formula  system  method  remark  E$_{B}$(F 1s) − E$_{B}$(F 1s of gaseous ClF$_{3}$, site bonded to Cl at 1.71 Å) [eV]
a-Al$_{2}$O$_{3}$ with F coverage of 7.2 nm⁻²  F atom (bonded to Al of the surface) of intact adsorbed ClF3, coverage 0.90 per nm²  PBEsol ΔSCF on r2SCAN+rVV10 geometries  not checked against measurements; one small patch, and a learned potential made the glass; the surface is metastable, as it has a lower form; partly dissociated, with a bond stretched by over 18%; a bond of the surface opens  -0.49